DFT results

monoclinic NBBF [Cc] by r²SCAN+rVV10 (remark: without LO-TO splitting) -> ω_max(Γ) 1423 cm⁻¹
orthorhombic RuSi₂ [Cmce] by DFT-r2SCAN (remark: without LO-TO splitting) -> ω_max(Γ) 475 cm⁻¹
stibioclaudetite (SbAsO₃) by r²SCAN+D4 (remark: without LO-TO splitting) -> ω_max(Γ) 810 cm⁻¹
tetragonal CsBrF [I4/mmm] by DFT-r2SCAN (remark: without LO-TO splitting) -> ω_max(Γ) 274 cm⁻¹
AgBi2Se3Cl [P21/m] by r²SCAN+rVV10 (remark: without LO-TO splitting) -> ω_max(Γ) 196 cm⁻¹
tetragonal BaTiN₂ [P4/nmm] by r²SCAN+rVV10 (remark: without LO-TO splitting) -> ω_max(Γ) 801 cm⁻¹
monoclinic Pb₂SnBrF₅ [Cm] by r²SCAN+rVV10 (remark: without LO-TO splitting) -> ω_max(Γ) 378 cm⁻¹
trigonal YSbSiO₆ [P312] by DFT-r2SCAN (remark: without LO-TO splitting) -> ω_max(Γ) 741 cm⁻¹
rhombohedral bismuth sulfide [R3̄m] by r²SCAN+rVV10 (remark: without LO-TO splitting) -> ω_max(Γ) 269 cm⁻¹
KHgAs [Cmcm] by r²SCAN+rVV10 (remark: without LO-TO splitting) -> ω_max(Γ) 230 cm⁻¹
monoclinic BeGa₂O₄ [P2₁/m] by DFT-r2SCAN (remark: without LO-TO splitting) -> ω_max(Γ) 861 cm⁻¹
LiBr3·2H2O [P1] by r²SCAN+rVV10 (remark: without LO-TO splitting) -> ω_max(Γ) 3753 cm⁻¹
orthorhombic Rb₂CuVS₄ [Fddd] by r²SCAN+rVV10 (remark: without LO-TO splitting) -> ω_max(Γ) 488 cm⁻¹
cubic CsY(SeO₃)₂ [Pa3̄] by DFT-r2SCAN (remark: without LO-TO splitting) -> ω_max(Γ) 869 cm⁻¹
orthorhombic Tl₂Ni₃S₄ [Fmmm] by DFT-r2SCAN (remark: without LO-TO splitting) -> ω_max(Γ) 376 cm⁻¹
orthorhombic NaAuTe [Pnma] by r²SCAN+rVV10 (remark: without LO-TO splitting) -> ω_max(Γ) 193 cm⁻¹